Simulation summary

Calculations on intermetallic LiYPb2 [P4/mmm] with r²SCAN yield a volume-normalised absorption cross-section of a small spherical particle in water over 400–700 nm of 20 μm²/μm³ and a volume-normalised absorption cross-section of a small spherical particle in water over 700–1350 nm of 4.3 μm²/μm³.
Calculations on sodium zinc zirconium fluoride (NaZnZr2F11) [C2/m] with r2SCAN + spin-orbit coupling yield a valence-band spin-splitting energy of 0.00 meV, a valence-band spin-splitting strength α_v of 0.00 eV Å, a magnitude of the conduction-band spin splitting of 0.00 meV and a CB spin-splitting coefficient α of 0.00 eV Å.